With DFT-r2SCAN, we obtain for PPd3Pt5 [Cmcm] (no spin) a theoretical density of 16.34 g/cm³, an energy of cohesion of 5.11 eV per atom and a density of states at the Fermi level of 0.842 per eV per atom.
Calculations on ClPSi [Pnnm] with r²SCAN+D4 with independent particles and HSE06's gap yield a constringence of 14.9.
With DFT-r2SCAN, we obtain for CV2Zn [R-3m] a computed energy gap of 0.0 eV.
With r²SCAN+rVV10, we obtain for Se4SnSrZn [I222] a heat of formation of -1.1 eV per atom.